Calculated properties

Compound, Symmetry, System, Theory, Remark, Result
4H-SiC, P63mc, "Ge on Si's site next to S on C's site, on the hexagonal site of C and the hexagonal site of Si, net spin 1 μB at charge +1 and 0 μB at charge 0", DD-r2SCAN, the pair isn't bound at some charges; such values missed their lab check, emission width at 0 K (hole capture at charge 0) 0.51 eV
adsorbate-free Al(111), -, "band of the Al-Si stretch of Si bonded to Al and three C (mixed with the motion of the slab's own bonds; one mode per cell) at the reacting site after the step SiMe3(NMe2) → SiMe3* + NMe2*, supercell cross-section 1.1 nm²", rev-vdW-DF2, the product may have lower forms, mean length of the stretching bonds 2.535 Å
dangling bond of N3≡Ga• type near the GaN(0001)/HfO2 interface, -, "0.7 Å into the GaN from interface 1, the Ga face, (0001), of GaN against HfO2, total charge 0, reaction: Ga• + NH3 → Ga-NH2 + H", HISS, "one path at one site in one model; the released atom ends up bonded, not free; the path may cross electronic states; an end point may not be fully relaxed; may include a change elsewhere in the stack; more than one step, with one saddle converged; the products have a lower arrangement; the end differs between HSE06 and r2SCAN; not checked against measurements", reverse barrier 1.11 eV
Si–H bond cleavage by H2O in the SiH(GeH3)(OH)–H cluster model of SiGe in aqueous solution, -, "extra explicit H2O: 3, medium: pure water, mechanism: associative", DLPNO-CCSD(T)/CBS//B3LYP-D4 plus ωB97M-V/SMD solvation, this method missed its lab check, "Gibbs energy barrier at 25 °C (largest rise from the reactants or any minimum reached first) 116.6 kJ/mol; log10 of the Eyring rate per bond in s⁻¹ (25 °C, in pure water) -7.6"
Ta diffusion along the Σ5 (210)[001] symmetric tilt grain boundary in bcc Mo, -, -, RPBE, the same calculation in r2SCAN missed its lab check, migration barrier of the Ta interstitial or interstitialcy (along [001]) 1.34 eV
glassy La2Si2O7, -, "reaction La-O + NH3 → La-NH2 + H-O of one molecule with one La-O bond, at a representative 2.68 Å La–O bond, with the attacked La coordinated by 7 O, and the leaving O by 1 Si and 3 La at 88°, 102° and 105° to that bond", rev-vdW-DF2 on r2SCAN+rVV10 geometries, "barely checked against measurements; a learned potential made the glass; other bonds change too; probably about 0.2 eV too low, to judge by coupled cluster on molecules; the search is unsure in glasses with a metal; a higher saddle may lie on the way", activation barrier (from the molecule's lowest state beside the bond) 0.83 eV
amorphous ternary oxide containing gallium and zinc in a mole ratio of 1 to 1, -, "O atom (bonded to 1 Ga and 2 Zn; 3.53 Å from the defect) at interstitial H (charge -1; as H on metal; nearest metals Zn at 1.6 Å, Zn at 1.8 Å, Ga at 3.1 Å, Ga at 3.2 Å and Zn at 3.3 Å)", r2SCAN, "not checked against measurements; a learned potential made the glass; usually not the lowest form at this charge; without the cell's charged background, about 0.2 eV higher per unit of positive charge; with the core hole its sign may differ", initial-state O 1s binding-energy shift (relative to its element's mean in the defect-free film) -0.81 eV; initial-state O 1s binding-energy shift (relative to the same atom without the defect) 0.14 eV
bimolecular gas-phase exchange Mo(CH3)F5 + Al(CH3)3 → Mo(CH3)2F4 + Al(CH3)2F, -, -, transition-state theory with Eckart tunneling on PBE0-D3(BJ)//ωB97X-D3(BJ) (ωB97X-V for some structures), "not checked against measurements; overstated, as the saddle lies below the reactants", "log10 of the rate constant in cm³ molecule⁻¹ s⁻¹ (100 °C, high-pressure limit) -10.9; log10 of the rate constant in cm³ molecule⁻¹ s⁻¹ (200 °C, high-pressure limit) -11.8; log10 of the rate constant in cm³ molecule⁻¹ s⁻¹ (300 °C, high-pressure limit) -12.4; log10 of the rate constant in cm³ molecule⁻¹ s⁻¹ (400 °C, high-pressure limit) -12.8"
Si on Hf's site near the interface of orthorhombic Hf0.5Zr0.5O2(100) on amorphous SiO2, -, "4.5 Å into the orthorhombic Hf0.5Zr0.5O2 from interface 1, at a site bonded to 7 O, Fermi level at the VBM of orthorhombic Hf0.5Zr0.5O2, against Si and hcp Hf", HISS, one site in one model; a hybrid's energy for a metal is a doubtful reference; not checked against measurements, formation energy (charge 0) 4.59 eV; formation energy (charge -1) 10.48 eV; formation energy (charge -2) 16.22 eV
OH⁻ attack on a Si(OSiH3)(OH)2-OSiH3 cluster representing SiO2 with Si–O bond rupture in aqueous medium, -, "6 additional explicit H₂O, etchant at 1 mol L⁻¹, associative reaction path", B3LYP-D4/C-PCM, this method missed its lab check, Gibbs energy rise at 25 °C (between the two points that set ωB97M-V's barrier) 78.9 kJ/mol
"aniline adsorbed on GaN(10-10), with one NH2 on each top Ga and one H on each top N", -, "molecular adsorbate, areal density 1.01 nm⁻²", rev-vdW-DF2//r2SCAN+rVV10, not checked against measurements, adsorption energy (negative if bound) -0.62 eV
the Σ83 (735)[11-2] symmetric tilt grain boundary in rock-salt ZrN, -, -, r2SCAN + Landauer transport, this method missed its lab check on pure metals' clean boundaries; may not be converged, specific resistance 1.29 fΩ m²; mean electron reflection probability 59.8 %; Landauer conductance per area 0.4618 ×10¹⁵ S/m²
the reaction H2O* → OH* + H* on Rh(211) precovered with 1.7 (EtCp) per nm², -, 1.78 nm² cell, harmonic transition-state theory on r2SCAN+rVV10//rev-vdW-DF2, the same calculation in rev-vdW-DF2 missed its lab check on clean surfaces' barriers; any barrier to entering the layer is left out; the slab's lower magnetic state isn't used, "log10 of the reaction probability per collision from the gas (300 °C, if the layer doesn't block it) -1.2"
Cl diffusion into the Cu(111) surface, -, "2.0 Cl·nm⁻², most stable surface site → most stable 2.15–4.3 Å subsurface site", rev-vdW-DF2 + harmonic transition-state theory, "not checked against measurements; a whole plane shifted sideways, so it may depend on the slab's size; the saddle leads to a state with a displaced host atom", log10 of the rate constant in s⁻¹ (200 °C) -38.8; log10 of the rate constant in s⁻¹ (300 °C) -29.9; log10 of the rate constant in s⁻¹ (400 °C) -23.7
reaction Cu(CH3CH(CH2)CH3)* + H* → Cu* + CH3CH(CH3)CH3* on Al/Cu-terminated η2-CuAl(001) (axes b < c < a), -, -, harmonic transition-state theory on r2SCAN+rVV10//rev-vdW-DF2, the same calculation in rev-vdW-DF2 missed its lab check on barriers, "log10 of the backward rate constant in s⁻¹ (300 °C, per site at unit coverages) 5.5"
β-Si3N4(0001) with 6.0 NH2/nm² and 6.0 NH/nm², -, "band of the scissor of NH2 bonded to Si (4 modes per cell) at the reacting site before the step N-H* + HfCl4 → N-HfCl3* + HCl, supercell cross-section 1.5 nm²", PBEsol, "not checked against measurements; rough, from few k-points", "infrared intensity (per cell, summed over both in-plane directions) 31 km/mol"
amorphous In-Ga oxide (In:Ga = 1:1), -, "14 O atoms (those within 4 Å of the defect) at an O vacancy (charge +2; the missing O was bonded to 2 In and 2 Ga; nearest metals Ga at 2.0 Å, Ga at 2.1 Å, In at 2.4 Å, In at 2.5 Å and Ga at 3.2 Å)", r2SCAN, "not checked against measurements; a learned potential made the glass; without the cell's charged background, about 0.2 eV higher per unit of positive charge", mean initial-state O 1s binding-energy shift (relative to the same atoms without the defect) 0.23 eV
"(100)-oriented Si0.5Ge0.5 with every surface dimer passivated as Si–OH and Ge–H, on alternate sides of the dimer row", -, "etch step (*Ge)2(*GeH)Si(OH) + HF(g) + H2O(g) → (*Ge)(*GeH)SiF(OH) + *GeH + H2O(g) (HF breaking the Si-Ge back bond, with H2O as the proton's relay), 1.22 nm² slab cell, reaction at the Si with starting bonds of 1.66 Å to O and 2.39, 2.39 and 2.46 Å to Ge, of which the 2.39 Å one is cleaved", HSE06-D3(BJ)//r2SCAN+rVV10 with a ωB97M-V cluster correction, r2SCAN+rVV10 missed its lab check on barriers; a lower path may exist; one random arrangement of the alloy, activation barrier (from the adsorbed state) 1.86 eV; transition-state energy (relative to the separated reactants) 0.72 eV; reverse barrier (from the adsorbed products) 1.96 eV
TaN(001)/a-Al2O3/TaN(001) stack, -, O atom (bonded to 4 Al at 1.78 to 2.16 Å; 5.2 Å into the amorphous Al2O3 from the electrode's outer plane) in a stack, PBEsol ΔSCF on r2SCAN geometries, "atoms' shifts narrowly missed their lab check; one small model of the interface; the stack has a lower, rebuilt form; the oxide's binding energies are probably too high", "core-level O 1s binding energy (from the Fermi level, calibrated to one measured line) 533.14 eV"
interstitial In near the interface of amorphous Al2O3 on amorphous InGa3Zn2O8, -, "2.8 Å into the amorphous InGa3Zn2O8 from interface 1, bonded to 6 O at charge +3, bonded to 1 Ga + 3 O at charge +1", HSE06, one site in one model, "net spin moment (charge state +1) 0.00 μB; length of the In atom's shortest bond, to O (charge state +1) 2.218 Å; intrinsic atomic orbital (IAO) charge of the In atom (charge state +1) 0.64 e"
Al2Ti, Cmmm, "O_{i}–V_{Al} center, Al vacancy on Wyckoff position 4j, cell setting a < b", PBEsol, not checked against measurements, "formation energy relative to that of O's most stable site (extreme Al-rich limit, where a native defect costs no energy) 1.40 eV; formation energy relative to that of O's most stable site (extreme Ti-rich limit, where a native defect costs no energy) 0.67 eV; formation energy relative to that of O's most stable site (chemical potentials midway between their two extremes) 1.04 eV"
amorphous LaAlO3, -, "one Ne atom, at one cell's lowest site, centred 2.5 Å from the nearest atom of the undisturbed glass, closest contact Ne to O 2.64 Å", PBE0-D3(BJ) on r2SCAN+rVV10 geometries, not checked against measurements; a learned potential made the glass; a structure isn't fully relaxed; a lower site may be missing, "solution energy (from the free gas, negative if bound) 0.49 eV"
amorphous 5:1:6 indium-gallium-zinc oxide, -, "O atom (bonded to 3 In and 1 Zn; 2.82 Å from the defect) at an O vacancy holding two H (charge 0; as two H on metals; the missing O was bonded to 4 Zn; nearest metals Zn at 1.9 Å, Zn at 1.9 Å, Zn at 1.9 Å, Zn at 2.2 Å and Ga at 3.5 Å)", HSE06 on r2SCAN geometries, such values missed their lab check; a learned potential made the glass, quadrupole coupling C_Q of ¹⁷O -1.96 MHz
(101) surface of α-cristobalite SiO2 with a single-silanol density of 4.9 nm⁻², -, "N atom (in C2H6GaN; bonded to 2 C and Ga; accepting an H bond from O) of the adsorbed product of the step O-Ga(NMe2)2* + H → O-Ga(NMe2)* + HNMe2 (earlier: Ga(NMe2)3 monomer binds at O-H and loses NMe2 as HNMe2), surface coverage 0.61 nm⁻²", r2SCAN+rVV10, the product may have lower forms, shortest bond length N-C 1.46 Å; longest bond length N-C 1.47 Å; bond length N-Ga 1.93 Å; hydrogen-bond length from H to its acceptor (accepted from O) 1.59 Å; height above the adsorbate-free surface's top heavy atom 1.5 Å